| Formula | Space group | Case | Theory | Remark | Result |
|---|---|---|---|---|---|
| β-Si₃N₄ | - | (B_Si + Vac_N) complex | PBE0 | B_Si–v_N(-2) has rearranged away from the named sites | (-2/0) transition level above the valence band 5.07 eV |
| Ba₂VN₃ | Cmce | Va_Ba center, on the 8f position with (x, y, z) = (0, 0.06, 0.15) | hybrid DFT (HSE06) | further charges may be stable | (-2/-1) double acceptor level above the valence band 0.49 eV; (-2/-1) double acceptor level below the conduction band 1.92 eV |
| Cu₂MgSiS₄ | I-42m | F_S center | r2SCAN with HSE06 band edges | - | (-1/+1) transition level above the valence band 1.70 eV; (-1/+1) transition level below the conduction band 1.27 eV |
| Te2SO7 | Pmn21 | Sb on Te's site | hybrid DFT (HSE06) | - | (-1/+1) transition level above the valence band 1.79 eV; (-1/+1) transition level below the conduction band 3.16 eV |
| Li3HoSb2 | P-3m1 | interstitial Li | r2SCAN with HSE06 band edges | 4f levels left out | (0/+1) donor level above the valence band 0.13 eV; (0/+1) donor level below the conduction band 0.01 eV |
| InAsSe₃ | Cmc2₁ | Se_As center | hybrid DFT (HSE06) | further charges may be stable | (-1/+1) transition level above the valence band 0.62 eV; (-1/+1) transition level below the conduction band 0.60 eV |
| BaHgSe₂ | Pmc2₁ | Seᵢ center | hybrid DFT (HSE06) | further charges may be stable | (0/+2) transition level above the valence band 0.42 eV; (0/+2) transition level below the conduction band 1.14 eV |
| Pr₄Ga₂O₉ | P2₁/c | Pr_Ga center, 4e site (0.15, 0.19, 0.62) | hybrid DFT (HSE06) | 4f levels left out | (-2/0) transition level above the valence band 4.67 eV; (-2/0) transition level below the conduction band 0.48 eV |